Computed values

| compound | space group | system | method | mean distance from P to 4 Ga neighbours (for the defect's P) [Å] |
|---|---|---|---|---|
| wurtzite GaN | P63mc | P on N's site next to a vacancy of N, charge 0, Cs symmetry | HSE06 at r2SCAN's lattice | 2.234 |